First-principles data

At the HISS level, an Al_{In} center (4-fold site) in tetragonal In5S8 in I-4m2 (1 in 10) shows a D(E) averaged from about 0.4 eV below to about 0.4 eV above EF of 0.563 states/eV per atom.
According to HSE, the (11-20) hexagonal V2AlN surface in P63/mmc (4.3 Å film) (remark: doubtful: it includes the strain energy of another functional's geometry) has a surface energy γ of 2.17 J/m2.
At the DFT-LDA level, the (010) monoclinic SrBiO2Cl surface in P21/m (6.3 Å film) shows a CBM depth below vacuum of 2.28 eV.
At the r²SCAN level, a neutral Sc-on-Ni antisite in ScNiAlO4 in Imma (28-atom cell) (remark: not the ground state) shows a mean outward displacement of first-shell atoms from the defect site of -0.005 Å and a maximum host-atom displacement Δr_max of 0.131 Å.
At the HSE12s level, the (100) orthorhombic BeHgS2 surface in Pna21 (9.6 Å film) shows a CBM depth below vacuum of 3.85 eV.
According to PET-OMat-S (machine-learned potential), the (100) surface of Ba2InTe4 in P21/m (7.8 Å film) has a surface energy γ of 0.28 J/m2.
At the WC level, a (010) thin film of FePd5 (about 11 Å thick, with Pt for the outermost Pd) shows a work function φ of 5.35 eV.
At the GGA-PBEsol level, O substituting for N (site 1 of 2) in Y5ZrN6 in C2/m (1 in 18) shows a D(E) averaged from about 0.4 eV below to about 0.4 eV above EF of 0.154 states/eV per atom.
At the SOGGA level, Zr substituting for Nb (site 2 of 5) in TiNb5Al2C4 in P3m1 (1 in 20) (remark: doubtful: it includes the strain energy of another functional's geometry) shows a substitutional energy of -0.13 eV.
At the BEEF-vdW level, a neutral Ag_{In} center (next to 7 Au and 1 In) in monoclinic Au6AgIn3 in P21/m (40-atom cell, from the pure elements) (remark: doubtful: it includes the strain energy of another functional's geometry) shows an E_f of 0.23 eV.
At the GGA-PBEsol level, a neutral Na_{Cd} center in tetragonal Na2CdGeSe4 in I-4 (32-atom cell) shows a mean outward displacement of first-shell atoms from the defect site of 0.080 Å and a maximum host-atom displacement Δr_max of 1.288 Å.
At the PET-MAD-S 1.6 (machine-learned potential) level, rhombohedral CuGePS in R3m shows a V/N of 18.8 Å^3/atom.
At the r²SCAN level, trigonal Ba9Bi2AsO3 in P-3m1 shows a heat of formation of -1.71 eV atom⁻¹.
According to SOGGA, the (110) cubic Mn2FeGa surface in Fm-3m (4.1 Å film) (remark: doubtful: it includes the strain energy of another functional's geometry) has a surface energy γ of 2.39 J/m2.
At the GGA-PBEsol level, the (10-10) hexagonal Sc6RhAs2 surface in P-62m (19.0 Å film) shows a calculated E_gap of 0.00 eV.
At the r2SCAN+D3(BJ)-ATM level, an As_{O} center in rhombohedral ScAl2CNO in R-3m (1 in 8) shows a calculated widest band gap in the vicinity of the Fermi level of 0.536 eV and a calculated gap between the highest occupied and lowest unoccupied levels of 0.000 eV.